DFT results

We ran r2SCAN+rVV10 on HoY2Ag3S6 (space group C2/m) and found that its E_form is -1.54 eV/atom. We ran DFT (r2SCAN) on Sr2BiTaO6 (space group C2/m) and found that its E_form is -2.75 eV/atom. When NbSe2 (space group R-3m, No. 166) is calculated with r2SCAN+rVV10, the E_form is -0.95 eV/atom. We ran DFT (r2SCAN) on Ni3Zn (space group C2/m) and found that its E_form is -0.09 eV/atom. We ran DFT (r2SCAN) on TbYCF2 (space group P3m1) and found that its E_form is -2.71 eV/atom. We ran r2SCAN+rVV10 on Ni2Te2BrCl (space group Pmm2, No. 25) and found that its E_form is -0.46 eV/atom. We ran DFT (r2SCAN) on MoRu2 (space group C2/m) and found that its E_form is 0.01 eV/atom. When ThMgNa2Te4 (space group P2/m, No. 10) is calculated with r2SCAN+rVV10, the E_form is -1.25 eV/atom. When AlNi4V (space group C2/m, No. 12) is calculated with DFT (r2SCAN), the E_form is -0.32 eV/atom. When C16H13ClN2O3 (space group Cc, No. 9) is calculated with r2SCAN+rVV10, the E_form is -0.17 eV/atom. When WPd4 (space group R-3m) is calculated with DFT (r2SCAN), the E_form is 0.01 eV/atom. We ran DFT (r2SCAN) on Sn2Au3Rb2 (space group P21/c, No. 14) and found that its E_form is -0.33 eV/atom. We ran r2SCAN+rVV10 on C11H11ClN2O3 (space group P-1, No. 2) and found that its E_form is -0.18 eV/atom. We ran DFT (r2SCAN) on Pt4Pd3W2 (space group C2/m, No. 12) and found that its E_form is -0.23 eV/atom. When Sc3HfIn4 (space group Pmma) is calculated with DFT (r2SCAN), the E_form is -0.44 eV/atom. We ran r2SCAN+rVV10 on Y6LaTe8 (space group Fm-3m, No. 225) and found that its E_form is -1.65 eV/atom. When InY2B2 (space group Cmmm, No. 65) is calculated with DFT (r2SCAN), the E_form is -0.58 eV/atom. We ran DFT (r2SCAN) on OsSi4As4 (space group P1, No. 1) and found that its E_form is -0.20 eV/atom. When La2FeCuN (space group P4/mmm) is calculated with DFT (r2SCAN), the E_form is -0.59 eV/atom. We ran r2SCAN+rVV10 on SnY4S2 (space group Cmcm, No. 63) and found that its E_form is -1.64 eV/atom. When Ni3Y (space group R-3m, No. 166) is calculated with DFT (r2SCAN), the E_form is -0.35 eV/atom. We ran r2SCAN+rVV10 on BaYAgSeS2 (space group Cmcm) and found that its E_form is -1.86 eV/atom. When Sc2CoRh (space group Fm-3m) is calculated with DFT (r2SCAN), the E_form is -0.68 eV/atom. When C8H15Cl3HgN2 (space group Cc, No. 9) is calculated with r2SCAN+rVV10, the E_form is -0.27 eV/atom.